Computed values

crystal	space group	system	theory	atomic volume [A^3/atom]
RuAg	P4/mmm, No. 123	-	PW91	15.7
In6PAs4Sb	P3m1	+2.4% uniaxial strain along [0001]	PET-OMat-S (machine-learned potential)	30.6
RhCu3	Cmme, No. 67	at p = 2 GPa	GGA-PBE	12.7
KBi5V4O18	Cm, No. 8	-	PBE+U	14.7